When HfFe$_{4}$Al in F-43m (spins parallel) is calculated with GGA-PBEsol, the mean atomic volume is 13 Å³ per atom.